First-principles data

rMS-RPBEl gives LaScP2 in R-3m a calculated electronic band gap of 0.0 eV.